formula; space group; system; method; remark; result
OZn; -; (Cu_Zn–Sn_Zn) defect complex, charge state +2, total spin 1/2, approximate point group C1; DD-PBE0 on HSE06 geometries; -; "integrated spin density summed over all Cu sites 0.76 electrons; integrated spin density summed over all O sites 0.22 electrons; integrated spin density summed over all Sn sites 0.00 electrons; integrated spin density summed over all Zn sites 0.01 electrons"
Si3Ti5; P6_3/mcm; vacancy-assisted Hf migration, on the Ti sublattice, in a pair with one Ti vacancy; optB86b-vdW on r2SCAN geometries; "not checked against measurements; a structure wasn't relaxed in its final electronic state"; binding energy of the solute–vacancy pair (positive values mean binding) 0.02 eV
β-Ga2O3; C2/m; Ti on Ga's site next to Zn on Ga's site, charge +1, spin 1/2, on the Ga site with 4 O at a mean 1.84 Å and the Ga site with 6 O at a mean 2.00 Å, about C1 symmetry; r2SCAN on HSE06 geometries; -; "integrated spin density summed over all Ga sites -0.02 electrons; integrated spin density summed over all O sites 1.02 electrons; integrated spin density summed over all Ti sites 0.00 electrons; integrated spin density summed over all Zn sites 0.01 electrons"
a-In–Ga–Zn–O with cation ratio In:Ga:Zn = 1:4:1; -; Ga atom (bonded to 4 O at 1.81 to 1.90 Å) (the lower in coupling of 2 such), quenched structure 5, no defects; LAK on r2SCAN geometries; "such values missed their lab check; a learned potential made the glass"; NQCC C_Q for Ga-71 9.9 MHz
Ge; -; Nb_Ge defect; hybrid DFT (HSE06); "a further charge may be stable; this method missed its lab check"; "maximum stable charge state 0.00 e; lowest stable charge state q -1 e"
Mg_2 cluster on a 1T-HfS2 monolayer; -; unreacted on the surface; HSE06+D3(BJ)//r2SCAN+rVV10; "the same calculation in r2SCAN+rVV10 missed its lab check; the program warned about an electronic state"; E_upright/heaped − E_flat 0.33 eV
InAs (F-43m) with Cl on 6.25% of the As sites (1.1×10²¹ cm⁻³); -; periodic array of neutral dopants, at the undoped r2SCAN+rVV10 lattice, site symmetry mm2, no spin-orbit coupling; HSE06 on r2SCAN geometries; "not checked against measurements; the host is distorted throughout the cell; one dopant per cell can't show mixed charge states"; number of delocalized host-band carriers per dopant atom 0.00
the reaction RhCl(PF3)2* + B* → Rh(PF3)2* + BCl* on Rh(211) precovered with 11.2 B per nm²; -; 1.78 nm² cell; harmonic transition-state theory on r2SCAN+rVV10//rev-vdW-DF2; "the same calculation in rev-vdW-DF2 missed its lab check on clean surfaces' barriers; the surface itself rearranges; a bond is so stretched that an adsorbate may be little more than its pieces; it may split as it lands; the slab's lower magnetic state isn't used; may be too fast, as any rise to the separated fragments isn't counted"; "base-10 logarithm of the per-site forward rate constant in s⁻¹ at 200 °C and unit coverages 1.0; base-10 logarithm of the per-site forward rate constant in s⁻¹ at 300 °C and unit coverages 3.1; base-10 logarithm of the per-site forward rate constant in s⁻¹ at 400 °C and unit coverages 4.6"